[RPBE] Ga diffusion in fcc Au (bulk) (remark: the same calculation in r2SCAN missed its lab check): activation energy including any defect formation = 0.54 eV